Calculated properties

Calculations on a surface Hf atom (bonded to 6 O, and to N of the adsorbate; 1.8 Å below the adsorbate-free surface's top heavy atom; one of 2 alike) beside the adsorbed product of the step O-Zr(NMe2)3* + H2O → O-Zr(NMe2)2(OH)* + HNMe2 (earlier: Zr(NMe2)4 binds at O-H and loses NMe2 as HNMe2) on hydroxylated (-111) surface of monoclinic HfO2 with 2.3 terminal and 2.3 bridging OH groups per nm² (adsorbed at an areal density of 0.76/nm²) with HSE06 ΔSCF on r2SCAN+rVV10 geometries (remark: its lab check passed, but had no case like this; its calibration, in a metal, may not carry over; the product may have lower forms; less sure for a transition metal in a compound) yield a core-level Hf 4f7/2 binding energy (from the vacuum level of the adsorbate-free surface, calibrated to one measured line) of 21.33 eV.